Calculated properties

Task: estimate the DFT-r2SCAN result for CuV$_{2}$O$_{6}$ (P$\bar{1}$, triclinic).
Answer: calculated energy gap 1.4 eV

Task: estimate the DFT-r2SCAN result for C40 TiSi$_{2}$ (P6$_{2}$22, hexagonal) (+0.5% axial strain in the [1$\bar{1}$00] direction).
Answer: mean density of states in a window of roughly ±0.2 eV centred on E$_{F}$ 0.369 states/eV per atom, strain energy 0.374 meV/atom and axial stress under uniaxial loading (tensile positive) 1.606 GPa